Formula	Space group	Functional	Remark	E_f [eV atom⁻¹]
BiFe2F9	P321	optB88-vdW	not the ground state; doubtful: it includes the strain energy of another functional's geometry	-2.48
Heusler ScPt2Al	-	RPA@r2SCAN	-	-1.15
BaSr3Zr4O12	P-42m	WC	doubtful: it includes the strain energy of another functional's geometry	-3.38
Zr4Ti4CdAg3	I4mm	DFT-PBEsol	-	-0.07
ScPb2TaO6	P4/mmm	DFT-PBEsol	-	-2.37
Cs2PbSi	Cmcm	optB88-vdW	doubtful: it relaxed to a cell whose proportions differ from the given one's by over 8%	0.08
Pd5Ni2Sb	I4/mmm	OFR2	doubtful: it includes the strain energy of another functional's geometry	-0.15
Ni4Cu5	I4/mmm	r2SCAN+rVV10	-	0.05
Y3AlN	Pm-3m	DFT (LDA)	doubtful: it includes the strain energy of another functional's geometry	-1.13
RhCo2Ir2Al5	P4/mmm	DFT-HSE06	doubtful	-0.97
ZnIrF6	R-3	BEEF-vdW	doubtful: it includes the strain energy of another functional's geometry	-1.83
CrPt3	P63/mmc	DFT-r2SCAN	doubtful	-0.25
MoSnPtS6	P3m1	MS0	doubtful: it includes the strain energy of another functional's geometry	-0.37
Sc2BiSe	R3m	rSCAN	doubtful: it includes the strain energy of another functional's geometry	-1.24
PdAuAl2	Fm-3m	r2SCAN+rVV10	doubtful: it includes the strain energy of another functional's geometry	-0.60
Cd6S5Te	R3	WC	-	-0.58
MoSnS2Se2	C2/m	DFT-HSE06	doubtful: it includes the strain energy of another functional's geometry	-0.33
Cu4NiSn	C2	DFT-r2SCAN	-	0.04
Ta3Co3Cu4	P3m1	optPBE-vdW	doubtful: it includes the strain energy of another functional's geometry	0.29
Ca2LaAg2Ga7	R-3m	DFT-r2SCAN	-	-0.45
C4H12AuN2O6	C2/c	vdW-DF-C09	-	-0.65
ordered Hf0.2Ti0.8C	R-3m	SevenNet-l3i5 (machine-learned potential)	-	-0.90
NbMo3S2Se6	P3m1	MACE-MPA-0 (machine-learned potential)	doubtful: it includes the strain energy of another functional's geometry	-0.73
Hf2ZrGeO8	P-42m	DFT-PBEsol	-	-3.19